{"formula": "monoclinic Sr2PbO3", "sg": "#5", "xc": "r²SCAN", "formation energy per atom [eV atom⁻¹]": -2.37}
{"formula": "monoclinic H2OF3", "sg": "#3", "xc": "r2SCAN+rVV10", "mass per unit volume [g/cc]": 2.03, "signed distance to the hull of all other phases (positive above) [meV per atom]": 35, "cohesive energy (E_coh) [eV atom⁻¹]": 2.82}
{"formula": "KBaScF6", "sg": "P3m1", "xc": "r²SCAN", "net spin moment [μ_B/atom]": 0.00}
{"formula": "orthorhombic Ba2MgCdTe4", "sg": "#26", "case": "temperature: 300, bands: hse06, carriers: electrons, doping: 19", "xc": "derived from HSE06 and from r2SCAN's bands fitted to HSE06's (with spin-orbit coupling)", "bandgap calculated with spin–orbit coupling (SOC) [eV]": 1.84}
{"formula": "orthorhombic Sc2Cr3Si4", "sg": "#62", "xc": "r²SCAN", "net spin moment [μ_B/atom]": 0.00}
{"formula": "cubic YPd3H", "sg": "#221", "xc": "r²SCAN", "average volume per atom [Å3/atom]": 14.2}
{"formula": "tetragonal CsHI2", "sg": "#140", "xc": "rev-vdW-DF2", "formation energy per atom [eV atom⁻¹]": -0.79}
{"formula": "monoclinic Ba2NdBiO6", "sg": "#12", "xc": "HSE06", "remark": "4f levels left out", "calculated bandgap [eV]": 3.52}